Computed values

Calculations on monoclinic Cu3I2ClBr6 (C2/m) with DFT (PBEsol) yield a volume per atom of 26 Å³/atom.